{"compound": "EuPdGe3", "space_group": "I4mm", "system": "(100) surface plane, slab thickness = 4.4 Å", "method": "DFT-HSE06", "remark": "doubtful: it includes the strain energy of another functional's geometry", "surface energy [J/m²]": 0.79}